{"compound": "a free-standing (011) film of 8 cation layers cut from polar orthorhombic (Pca21) HfO2", "system": "polar axis c, with 1 × (O replaced by N on the positive face and O replaced by F on the negative face) per 37 Å² cell", "method": "one-shot HSE06 on r²SCAN+rVV10 orbitals and geometries", "remark": "not checked against measurements", "surface energy (mean of both faces, relative to the crystal and free HF and NH3 and H2O at 0 K) [J/m2]": 1.71, "energy relative to the bulk monoclinic (P21/c) phase and free HF and NH3 and H2O at 0 K [meV per cation]": 566.4, "energy of the crystal that it was cut from relative to the bulk monoclinic (P21/c) phase [meV per cation]": 71.9}
{"compound": "a free-standing (111) film of 8 cation layers cut from monoclinic (P21/c) ZrO2", "system": "in-plane lattice relaxed, with areas as cut, bare", "method": "LDA on r²SCAN+rVV10 geometries", "remark": "not checked against measurements", "surface energy (mean of both faces) [J/m2]": 1.43, "energy relative to the bulk monoclinic (P21/c) phase [meV per cation]": 276.1, "magnitude of the difference between its faces' vacuum levels [eV]": 0.00}